Relaxed structures from a DFT study of P on B's site at the As core of the 30° Shockley partial in BAs (F-43m)

They can include metastable forms and reference structures, such as a clean host or a free molecule. Learned potentials proposed many of the starting structures, and made any amorphous part.

The defect in the dipole's cell (As288B287P, charge -2), relaxed in r2SCAN:
576
Lattice="18.0959 -16.6167 0.8433 17.1672 16.6167 -0.6945 0 0 13.5337" pbc="T T T"
As 10.55 7.938 -0.258
B 10.546 5.839 -0.217
B 12.527 8.628 -0.16
B 24.261 8.654 -0.211
As 14.531 5.172 -0.096
As 20.406 5.182 -0.087
B 16.487 5.864 -0.079
B 22.342 5.884 -0.135
As 16.468 7.936 -0.098
As 22.323 7.947 -0.146
B 18.422 8.626 -0.097
As 12.543 10.713 -0.144
As 18.427 10.697 -0.078
B 14.52 11.395 -0.085
B 20.377 11.387 -0.099
As 20.403 13.457 -0.051
As 12.624 2.39 -0.036
As 18.523 2.414 -0.007
B 14.581 3.1 -0.025
B 20.454 3.113 -0.039
As 14.565 13.47 -0.021
B 16.537 14.165 -0.001
As 16.681 -0.353 0.099
B 12.776 0.32 0.123
B 18.607 0.341 0.075
B 22.657 -2.408 0.225
As 10.845 -0.38 0.179
B 10.923 -2.458 0.274
As 24.706 -5.854 0.375
B 9.046 -5.255 0.422
As 9.015 -3.21 0.419
As 26.686 -3.021 0.422
As 7.092 -5.916 0.5
B 26.68 -5.135 0.472
B 5.178 -2.476 0.595
As 5.23 -0.388 0.703
B 28.704 -2.377 0.773
B 3.329 0.339 0.788
As 3.429 2.434 0.915
B 5.357 3.126 0.924
As 34.75 -0.356 0.954
B 32.839 0.35 1.007
As 5.544 5.19 1.109
As 28.847 -0.296 1.151
B 29.109 3.185 1.29
As 29.136 5.234 1.318
B 7.549 5.856 1.29
B 25.253 5.918 1.442
As 25.243 7.966 1.448
B 9.562 8.651 1.396
As 9.65 2.314 1.508
As 27.178 2.524 1.485
As 11.566 5.156 1.516
As 23.325 5.199 1.542
B 11.611 3.078 1.634
B 23.364 3.131 1.585
As 17.481 5.175 1.62
B 13.535 5.858 1.577
B 19.424 5.869 1.605
As 13.519 7.939 1.55
As 19.401 7.936 1.59
B 15.485 8.627 1.589
B 21.346 8.627 1.558
As 15.494 10.703 1.609
As 21.343 10.689 1.576
B 17.456 11.393 1.624
B 21.538 0.35 1.734
As 15.6 2.409 1.681
As 21.442 2.423 1.652
B 17.537 3.105 1.671
As 17.493 13.467 1.68
B 19.448 14.163 1.667
As 15.772 -14.174 1.839
B 17.723 -13.475 1.818
As 13.783 -0.363 1.812
As 19.609 -0.349 1.769
As 25.397 -0.295 1.754
B 15.704 0.337 1.78
As 17.783 -11.403 1.889
B 19.744 -10.711 1.9
As 19.77 -8.637 1.936
B 15.864 -7.945 1.94
As 15.852 -5.877 1.934
B 17.799 -5.185 1.921
As 17.757 -3.115 1.878
B 13.849 -2.436 1.893
B 19.701 -2.421 1.873
B 9.838 0.275 1.894
B 13.91 -10.698 1.95
As 13.918 -8.636 1.972
B 21.735 -7.948 1.978
As 21.734 -5.871 1.969
B 11.953 -5.212 1.989
B 23.697 -5.174 2.033
As 11.92 -3.144 1.951
As 23.667 -3.094 1.966
B 25.619 -2.359 2.023
As 25.678 -8.658 2.13
B 10.031 -7.985 2.069
As 10.024 -5.942 2.074
As 27.675 -5.862 2.211
B 6.117 -5.245 2.217
B 8.053 -2.554 2.157
B 27.164 0.571 2.172
As 6.117 -3.191 2.259
B 29.662 -5.198 2.379
As 29.702 -3.117 2.45
B 6.175 0.306 2.4
B 31.704 -2.443 2.523
As 8.036 -0.534 2.47
As 2.357 -0.358 2.473
B 0.44 0.346 2.527
As 6.214 2.371 2.56
As 31.892 -0.357 2.687
B 30.018 0.347 2.771
As 30.072 2.452 2.922
As 8.569 5.267 3.046
B 28.168 5.925 3.033
B 26.207 3.29 3.138
As 26.207 5.295 3.131
As 10.561 7.952 3.131
B 10.579 5.85 3.172
B 22.347 5.878 3.247
As 22.326 7.941 3.236
B 12.537 8.637 3.228
B 24.269 8.63 3.171
As 12.545 10.722 3.243
As 24.327 2.461 3.28
P 8.427 2.936 3.342
B 20.46 3.11 3.343
As 14.544 5.173 3.288
As 20.41 5.18 3.295
B 16.495 5.867 3.303
As 16.472 7.939 3.285
B 18.425 8.629 3.286
As 18.429 10.7 3.305
B 14.52 11.399 3.304
B 20.38 11.39 3.284
As 20.405 13.461 3.334
B 24.362 0.369 3.393
As 12.681 2.396 3.358
As 18.529 2.414 3.375
B 14.616 3.101 3.353
As 14.561 13.475 3.37
B 16.533 14.167 3.391
As 18.667 -14.178 3.5
B 20.631 -13.481 3.506
As 16.696 -0.353 3.482
As 22.48 -0.336 3.464
B 12.822 0.322 3.496
B 18.626 0.342 3.456
B 14.836 -13.465 3.564
As 14.873 -11.397 3.621
As 20.711 -11.408 3.591
B 16.822 -10.707 3.597
As 16.838 -8.636 3.626
B 18.792 -7.946 3.628
As 18.783 -5.875 3.622
B 14.873 -5.19 3.628
B 20.738 -5.185 3.643
As 14.834 -3.122 3.588
As 20.696 -3.113 3.591
B 16.77 -2.425 3.56
B 22.642 -2.407 3.613
As 10.921 -0.397 3.571
B 22.689 -10.723 3.65
As 11.005 -8.648 3.743
As 22.72 -8.642 3.686
B 12.946 -7.95 3.677
As 12.934 -5.889 3.672
B 10.951 -2.478 3.652
B 24.696 -7.955 3.793
As 24.708 -5.858 3.761
B 9.059 -5.293 3.787
As 9.048 -3.263 3.784
As 26.7 -3.035 3.8
As 7.098 -5.932 3.88
B 26.686 -5.143 3.854
B 5.18 -2.466 3.986
B 27.225 0.567 3.996
B 28.732 -2.394 4.135
As 5.221 -0.369 4.098
B 3.326 0.345 4.179
As 34.734 -0.356 4.368
As 28.98 -0.32 4.412
B 32.814 0.349 4.422
As 3.499 2.429 4.352
B 5.486 3.092 4.382
As 5.58 5.175 4.502
B 29.128 3.194 4.641
As 27.209 2.516 4.715
As 29.142 5.239 4.693
B 7.568 5.861 4.715
B 9.566 8.657 4.785
As 11.608 5.159 4.916
As 23.322 5.201 4.936
B 25.251 5.921 4.856
As 13.532 7.944 4.935
As 25.243 7.969 4.855
B 21.349 8.63 4.94
As 25.525 -0.28 5.014
As 21.437 2.424 5.045
B 23.357 3.134 4.977
As 17.485 5.177 5.004
B 13.558 5.87 4.962
B 19.428 5.871 4.987
As 19.404 7.939 4.973
B 15.493 8.632 4.973
As 15.501 10.705 4.992
As 21.349 10.694 4.956
B 17.461 11.395 5.007
B 21.519 0.35 5.143
As 9.962 2.291 5.128
As 15.611 2.41 5.075
B 11.799 3.091 5.077
B 17.545 3.106 5.058
As 17.499 13.467 5.063
B 19.454 14.165 5.051
As 15.769 -14.175 5.235
B 17.725 -13.476 5.218
As 8.097 -0.545 5.207
As 13.794 -0.365 5.202
As 19.599 -0.349 5.173
B 15.714 0.337 5.165
As 17.784 -11.403 5.279
B 13.914 -10.694 5.331
B 19.748 -10.712 5.291
As 19.772 -8.637 5.323
B 15.865 -7.943 5.325
As 15.852 -5.876 5.32
B 17.798 -5.185 5.307
As 11.93 -3.15 5.342
As 17.755 -3.115 5.265
As 23.68 -3.082 5.345
B 13.856 -2.438 5.278
B 19.698 -2.421 5.262
B 9.975 0.254 5.28
As 13.92 -8.634 5.357
B 21.739 -7.948 5.366
As 21.738 -5.868 5.353
B 11.957 -5.216 5.375
B 23.704 -5.168 5.416
B 25.644 -2.347 5.386
As 25.686 -8.656 5.528
B 10.031 -7.985 5.458
As 10.027 -5.942 5.462
B 8.089 -2.562 5.479
As 27.674 -5.857 5.598
B 6.126 -5.238 5.594
As 6.139 -3.182 5.632
B 29.657 -5.19 5.769
As 29.69 -3.104 5.846
B 6.313 0.315 5.77
B 31.685 -2.435 5.915
As 2.375 -0.358 5.859
B 0.466 0.348 5.911
As 31.795 -0.343 6.103
As 6.592 2.379 6.051
B 29.848 0.382 6.194
As 30.021 2.465 6.312
As 8.603 5.115 6.436
B 28.174 5.91 6.417
B 8.667 2.998 6.525
B 26.266 3.121 6.509
As 26.241 5.204 6.508
As 10.563 7.944 6.51
B 10.573 5.848 6.551
B 22.343 5.885 6.632
As 22.325 7.948 6.62
B 12.536 8.634 6.607
B 24.263 8.655 6.554
As 12.548 10.717 6.623
B 24.512 0.382 6.741
As 24.349 2.443 6.656
B 20.456 3.114 6.73
As 14.556 5.177 6.679
As 20.407 5.184 6.681
B 16.502 5.872 6.691
As 16.477 7.943 6.671
B 18.43 8.633 6.671
As 18.435 10.704 6.689
B 14.523 11.398 6.683
B 20.387 11.396 6.666
As 14.567 13.472 6.747
As 20.42 13.469 6.714
As 22.562 -0.337 6.825
B 18.609 0.342 6.847
As 12.741 2.402 6.779
As 18.527 2.415 6.766
B 14.658 3.104 6.774
B 16.539 14.166 6.769
As 18.689 -14.178 6.889
B 20.658 -13.48 6.904
B 16.766 -2.425 6.947
As 16.684 -0.354 6.875
B 12.818 0.319 6.885
B 14.813 -13.471 6.952
As 14.864 -11.399 7.006
As 20.726 -11.409 6.977
B 16.818 -10.709 6.982
B 22.709 -10.732 7.036
As 16.837 -8.637 7.011
B 18.793 -7.946 7.012
As 18.785 -5.874 7.006
B 14.87 -5.191 7.014
B 20.741 -5.182 7.026
As 14.83 -3.122 6.978
As 20.703 -3.108 6.973
B 10.959 -2.484 7.047
B 22.656 -2.408 6.993
As 10.914 -0.421 6.971
As 11.001 -8.653 7.131
As 22.728 -8.646 7.071
B 12.943 -7.953 7.063
As 12.93 -5.89 7.062
As 24.707 -5.854 7.147
B 24.7 -7.95 7.182
B 9.055 -5.262 7.162
B 26.681 -5.134 7.241
As 9.043 -3.222 7.16
As 26.685 -3.02 7.19
As 7.098 -5.914 7.263
B 5.202 -2.456 7.362
B 28.704 -2.377 7.541
As 5.292 -0.358 7.477
B 3.368 0.342 7.549
As 34.751 -0.356 7.729
As 3.56 2.425 7.723
B 32.84 0.351 7.779
B 5.589 3.091 7.772
As 28.846 -0.296 7.918
As 5.604 5.172 7.888
B 29.104 3.187 8.057
As 29.134 5.236 8.088
B 7.591 5.84 8.072
B 25.253 5.922 8.21
As 25.242 7.972 8.216
B 9.568 8.655 8.161
As 9.678 2.342 8.314
As 27.174 2.525 8.251
As 11.58 5.161 8.285
As 23.325 5.201 8.31
B 13.542 5.864 8.343
As 13.524 7.942 8.317
B 21.35 8.633 8.325
As 21.351 10.696 8.34
As 21.443 2.424 8.422
B 11.64 3.082 8.382
B 23.364 3.133 8.353
As 17.487 5.177 8.393
B 19.428 5.872 8.375
As 19.405 7.94 8.358
B 15.489 8.632 8.357
As 15.498 10.707 8.376
B 17.461 11.397 8.39
As 17.502 13.47 8.445
B 19.461 14.167 8.431
As 8.05 -0.538 8.482
As 19.609 -0.348 8.54
As 25.396 -0.295 8.521
B 21.539 0.351 8.503
As 15.624 2.411 8.475
B 17.553 3.106 8.457
As 15.776 -14.174 8.61
B 17.731 -13.475 8.594
As 17.756 -3.114 8.649
B 19.701 -2.42 8.642
As 13.774 -0.364 8.598
B 9.88 0.287 8.607
B 15.702 0.337 8.559
As 17.789 -11.403 8.659
B 13.908 -10.696 8.719
B 19.753 -10.712 8.671
As 13.916 -8.634 8.742
As 19.774 -8.638 8.705
B 21.74 -7.952 8.747
B 15.863 -7.943 8.708
As 15.85 -5.875 8.704
As 21.736 -5.873 8.736
B 17.797 -5.184 8.69
As 11.919 -3.149 8.736
As 23.667 -3.093 8.734
B 13.847 -2.436 8.669
B 10.025 -7.966 8.84
As 10.014 -5.914 8.848
B 11.952 -5.21 8.765
B 23.698 -5.173 8.802
B 25.619 -2.359 8.79
As 25.698 -8.673 8.901
B 8.074 -2.523 8.862
B 27.162 0.572 8.939
As 27.678 -5.861 8.977
B 6.125 -5.233 8.98
As 6.143 -3.177 9.015
B 29.663 -5.196 9.145
As 29.702 -3.116 9.216
As 2.389 -0.356 9.236
B 6.342 0.31 9.2
B 31.704 -2.443 9.29
B 0.461 0.345 9.291
As 31.89 -0.357 9.454
B 30.017 0.347 9.538
As 6.555 2.375 9.495
As 30.067 2.452 9.686
As 8.58 5.124 9.823
B 28.165 5.933 9.801
B 8.58 3.018 9.883
B 26.206 3.293 9.905
As 26.206 5.298 9.899
B 10.557 5.846 9.932
As 10.555 7.943 9.892
B 24.27 8.641 9.938
As 24.328 2.462 10.048
B 22.349 5.883 10.015
As 22.327 7.946 10.004
B 12.529 8.634 9.992
As 12.543 10.719 10.009
B 20.385 11.394 10.049
As 12.636 2.393 10.118
B 14.589 3.099 10.129
B 20.465 3.111 10.116
As 14.535 5.172 10.057
As 20.412 5.182 10.065
B 16.49 5.866 10.072
As 16.47 7.938 10.053
B 18.425 8.63 10.053
As 18.432 10.702 10.071
B 14.519 11.398 10.07
As 14.562 13.474 10.136
As 20.419 13.466 10.097
As 22.481 -0.335 10.231
B 18.624 0.342 10.228
B 24.363 0.37 10.161
As 18.536 2.415 10.152
B 16.536 14.166 10.154
As 18.693 -14.18 10.261
B 14.828 -13.464 10.325
B 20.676 -13.485 10.27
B 16.767 -2.424 10.332
As 10.823 -0.381 10.328
As 16.691 -0.353 10.256
B 12.757 0.321 10.271
As 14.871 -11.396 10.385
As 20.729 -11.411 10.356
B 16.82 -10.705 10.36
B 22.71 -10.732 10.414
As 16.837 -8.635 10.391
As 22.73 -8.647 10.45
B 12.943 -7.946 10.448
B 18.791 -7.944 10.392
As 12.929 -5.886 10.446
As 18.783 -5.874 10.388
B 14.869 -5.188 10.398
B 20.738 -5.184 10.407
As 14.829 -3.12 10.362
As 20.697 -3.113 10.357
B 10.924 -2.453 10.421
B 22.643 -2.406 10.379
As 11 -8.636 10.513
As 24.712 -5.861 10.526
B 24.706 -7.96 10.556
As 7.097 -5.918 10.648
B 9.039 -5.225 10.56
B 26.687 -5.142 10.62
As 9.006 -3.166 10.558
As 26.7 -3.036 10.566
B 5.2 -2.46 10.748
B 27.225 0.567 10.762
B 28.732 -2.394 10.902
As 5.31 -0.373 10.862
B 3.384 0.337 10.929
As 34.74 -0.357 11.127
As 3.531 2.423 11.108
As 28.979 -0.32 11.179
B 32.817 0.348 11.183
B 5.538 3.101 11.167
As 5.585 5.181 11.275
B 29.126 3.195 11.405
As 27.209 2.517 11.481
As 29.141 5.24 11.457
B 7.574 5.845 11.459
B 9.563 8.654 11.547
B 25.252 5.926 11.623
As 25.241 7.975 11.622
As 9.613 2.34 11.684
B 23.361 3.135 11.745
As 11.561 5.155 11.666
As 23.324 5.203 11.703
B 13.529 5.858 11.726
As 13.518 7.936 11.699
As 19.401 7.937 11.74
B 15.484 8.626 11.739
B 21.346 8.629 11.707
As 21.345 10.692 11.724
As 25.526 -0.28 11.781
As 15.587 2.409 11.839
As 21.442 2.424 11.814
B 11.59 3.075 11.759
B 17.531 3.104 11.827
As 17.478 5.175 11.772
B 19.424 5.869 11.755
As 15.496 10.701 11.758
B 17.459 11.391 11.772
As 17.499 13.464 11.827
B 19.456 14.161 11.811
As 19.601 -0.349 11.94
B 15.69 0.337 11.932
B 21.521 0.35 11.91
As 15.763 -14.175 11.989
B 17.713 -13.475 11.963
As 17.782 -11.403 12.037
B 19.746 -10.709 12.046
As 17.756 -3.115 12.032
B 13.838 -2.431 12.048
B 19.699 -2.421 12.028
As 13.758 -0.359 11.967
B 9.789 0.291 11.992
B 13.913 -10.694 12.096
As 13.919 -8.634 12.123
As 19.772 -8.635 12.083
B 15.864 -7.943 12.09
B 21.738 -7.945 12.124
As 15.851 -5.876 12.086
As 21.738 -5.867 12.115
B 11.946 -5.201 12.144
B 17.798 -5.185 12.073
As 11.905 -3.132 12.107
As 23.681 -3.082 12.11
B 10.023 -7.963 12.225
As 10.011 -5.91 12.23
B 23.705 -5.167 12.179
B 25.645 -2.346 12.152
As 25.69 -8.67 12.286
B 8.048 -2.517 12.298
As 27.673 -5.86 12.364
B 6.119 -5.239 12.364
As 6.128 -3.188 12.404
B 29.655 -5.192 12.535
As 29.69 -3.106 12.611
As 2.386 -0.362 12.607
B 6.241 0.319 12.583
B 31.685 -2.436 12.68
As 8.062 -0.526 12.698
B 0.471 0.345 12.664
As 31.796 -0.343 12.866
As 6.472 2.382 12.876
B 29.848 0.382 12.958
As 30.022 2.465 13.076
As 8.562 5.123 13.208
B 28.175 5.91 13.179
B 8.518 3.018 13.269
B 26.268 3.121 13.276
As 26.242 5.204 13.274
As 24.351 2.443 13.423
B 24.514 0.382 13.508
As 18.659 -14.178 13.626
B 20.603 -13.477 13.623
As 22.563 -0.337 13.591
B 14.812 -13.472 13.713
As 20.708 -11.405 13.731
B 16.817 -10.709 13.744
As 14.827 -3.122 13.738
As 20.704 -3.109 13.738
B 16.764 -2.425 13.711
As 14.864 -11.4 13.769
B 22.686 -10.714 13.788
As 16.837 -8.637 13.774
As 22.718 -8.636 13.829
B 12.943 -7.952 13.827
B 18.792 -7.946 13.775
As 12.928 -5.889 13.822
As 18.785 -5.874 13.77
B 14.869 -5.19 13.778
B 20.742 -5.183 13.79
As 11.001 -8.654 13.89
B 24.694 -7.949 13.934
